gas-phase dissociation AsH2(SMe)⁺ → AsH2⁺ + SMe | ωB97M-V//ωB97X-D3(BJ) (remark: not checked against measurements) | dissociation energy at 0 K 3.12 eV